compound  symmetry  theory  theoretical bandgap [eV]
Sr3BiO5  P1  r2SCAN meta-GGA  1.33
Fe4 Mg1 O8 Sr1  #193  HSE06 hybrid DFT  4.69
Li1 N2 P1  #29  HSE06 hybrid DFT  5.58
Br2 Cl4 Sr1  #64  r2SCAN+rVV10  1.73
Mg1 Mn1 Rh1 Sn1  #119  r2SCAN meta-GGA  0.00
Mn2 Se1 Te2  #12  HSE06+D3  0.00
Cu1 Hg2 Ni1 O4  #13  HSE06 hybrid DFT  1.82
O4 Si1 Sn2  #115  r2SCAN+rVV10  0.95